Calculated properties

HSE06 gives Na2WO4 (I-42m) a formation energy of -2.1 eV/atom. As measured, Na2WO4 (Fd-3m) has a formation enthalpy of -370.2 kcal/mol, or -2.293 eV/atom (298 K).

r²SCAN gives Ga₂SSe₂ (Cm, monoclinic) a hole mass (harmonic mean over directions) of 0.818 m_e.

PBEsol gives LaAgO (P4/nmm) an elastic constant C44 of 12.70 GPa, a Poisson's ratio (Hill average) of 0.339, a longitudinal speed of sound in a polycrystal of 3.730 km/s, a transverse speed of sound in a polycrystal of 1.840 km/s and an elastic Debye temperature of 224.5 K.

PET-OMat-S (machine-learned potential) predicts that MnCo₂Ge (Fm3̄m, cubic) (at 5 GPa) has a lowest optical phonon at the zone centre (negative if imaginary) of 224.1 cm⁻¹.

PBEsol+DMFT gives ScZrCo₄ (F4̄3m, cubic) a largest lasting moment of a d shell in the paramagnet of 0.246 μB, a largest instantaneous moment of a d shell of 1.466 μB and a mass enhancement of the quasiparticles of 1.442.

OFR2 gives CuNbAl₂ (P4/mmm, tetragonal) a volume of 15 Å³/atom.

rVV10 predicts that ZrSe2I2 (C2/m) has a lowest optical phonon at the zone centre (negative if imaginary) of 43.07 cm⁻¹.

HSE06 gives CsCuO (Cmcm, orthorhombic) a theoretical smallest direct gap of 2.463 eV.

HSE06 gives Sr₂CdBiSb (Cmc2₁, orthorhombic) (remark: without LO-TO splitting) a highest zone-center phonon of 152 cm-1.

r²SCAN predicts that CsLuO₂ (P6₃/mmc, hexagonal) (fixed RbLuO₂ cell) has a lowest optical phonon at the zone centre (negative if imaginary) of 54.12 cm⁻¹.

PBEsol predicts that Sc₃TiIn₄ (I4/mmm, tetragonal) has a volume of 21 Å³/atom.

rev-vdW-DF2 predicts that PdNiAuIn (Pmmm, orthorhombic) ((001) in-plane biaxial strain of -3%, no out-of-plane cell relaxation) (remark: doubtful) has a mean Fermi velocity of 4.401 10⁵ m/s.